Simulation summary

substitutional As at the Al site 2.2 Å below the Al/Rh-terminated RhAl(110) surface by rev-vdW-DF2 -> As z-coordinate relative to the top atoms of the clean slab (positive towards vacuum) -2.12 Å, off-center displacement of As 0.06 Å, nearest-neighbor As–Rh distance 2.43 Å, Bader charge of the arsenic atom 0.18 e, max. host atom displacement 0.17 Å
HfO2, tetragonal, S.G. P42/nmc, 18.8% of cation sites occupied by Ce, fully relaxed, single Hf26Ce6O64 SQS by DFT-LDA (remark: the same calculation in r2SCAN+rVV10 missed its lab check; the tetragonal cell is distorted, and is tetragonal only on average) -> mean static dielectric constant at fixed strain 29.3, smallest principal component of the clamped static dielectric tensor 25.9, intermediate principal value of the clamped static dielectric tensor 29.9, highest principal static relative permittivity at constant strain 32.2
Be12Co (I4/mmm, No. 139), after r2SCAN structural relaxation by r2SCAN meta-GGA -> Sharvin conductance per unit area through the (001) plane 0.374 ×10¹⁵ S/m², Sharvin conductance per unit area through the (100) plane 0.362 ×10¹⁵ S/m², Sharvin conductance per unit area through the (110) plane 0.356 ×10¹⁵ S/m², Sharvin conductance per unit area through the (101) plane 0.387 ×10¹⁵ S/m², Sharvin conductance per unit area through the (111) plane 0.393 ×10¹⁵ S/m²
isolated Se⁰–Br⁰ atom pair, unrestricted formalism, lowest electronic state obtained by scalar-relativistic Hartree-Fock (remark: unlike r2SCAN's) -> net number of unpaired spins at a separation of 0.7 Å 3
the gas-phase dissociative ionization e⁻ + RhI(CO)2 → Rh(CO)2⁺ + I + 2 e⁻ by r2SCAN-D4//ωB97X-D3(BJ) (remark: not checked against measurements; a ground state's spin is unsure) -> thermochemical onset at 0 K 10.76 eV
CHCHO* → HCO* + CH* on Co(0001) by optB88-vdW//rev-vdW-DF2 (remark: the same calculation in rev-vdW-DF2 missed its lab check) -> reaction barrier measured from the adsorbed reactant 0.73 eV
single Cu atom on freestanding 1H-WSe2 monolayer with one Se vacancy in the top Se layer by rev-vdW-DF2 on r2SCAN+rVV10 geometries (remark: not checked against measurements; the path crosses beside the opening) -> E_b(top→bottom) through the sheet, referenced to the landing site 3.64 eV, ΔE‡ for upward passage through the sheet, relative to the landing site on the lower face 1.93 eV
Si-terminated CoSi2(111) surface with one Si atom at 6.1 Å depth replaced by S by rev-vdW-DF2 (remark: this method missed its lab check on pure metals; the thin clean slab is slightly more stable with its upper planes slid) -> substitution energy of S for Si (S referenced to gas-phase H2S minus H2, Si to solid Si) 0.78 eV
gas-phase dissociation InCl3(NCMe) → InCl2(NCMe) + Cl, NCMe: acetonitrile by B2GP-PLYP-D3(BJ)//ωB97X-D3(BJ) (remark: not checked against measurements) -> D_0 3.95 eV
monoclinic Ga2O3, Li_{Ga}, Ga site, CN = 4 (O), d_avg = 1.84 Å, M = 2 μB (q = 0), 1 μB (q = -1) by r2SCAN meta-GGA (remark: from an extrapolated curve; such values missed their lab check) -> reorganization energy in charge state 0, from the optimized geometry of charge state -1 0.61 eV, Huang–Rhys factor on the q = 0 potential energy surface, starting from the q = -1 structure 16
hydroxylated monoclinic HfO2(-111), with 2.3 terminal OH and 2.3 bridging OH per nm², band of the skeletal bend at Hf bonded to five O (mixed with the Hf-O stretch of O bonded to C and two Hf; the lower in wavenumber of 2 such; 2 modes per cell) at the reacting site after the step O-H* + Hf(OMe)4 → O-Hf(OMe)3* + MeOH, 1.3 nm² cell by DFT (PBEsol) (remark: such values missed their lab check in r2SCAN+rVV10; the product may have lower forms; less sure, as it couples to atoms that were held) -> harmonic band position averaged over modes with intensities as weights 328 1/cm
AlN, O_{i}, minimum-energy configuration at every charge state by HSE06 hybrid DFT (remark: the same atoms are lower as another defect; not checked against measurements) -> defect relaxation volume in charge state +1 at E_F = E_VBM 10.6 Å³, defect relaxation volume in charge state +1 at E_F = E_CBM 17.6 Å³, dE_f/dε_∥ ((001) biaxial strain, tension positive, charge state +1, E_F = E_VBM) -130 meV/%, dE_f/dε for uniaxial stress ∥ [100] (ε > 0 in tension, q = +1, E_F = E_VBM, min. over orientations) -70 meV/%, maximum strain derivative of the defect formation energy over orientations, uniaxial tension along [100], charge state +1, Fermi level at the VBM 0 meV/%